First-principles data

When tetragonal Pd5Cu2In [I4/mmm, tetragonal] is calculated with r2SCAN meta-GGA, the elastic stiffness C11 is 213 GPa, the elastic stiffness C12 is 118 GPa, the elastic stiffness C13 is 160 GPa, the elastic stiffness C33 is 186 GPa, the elastic stiffness C44 is 91.7 GPa and the elastic stiffness C66 is 57.5 GPa.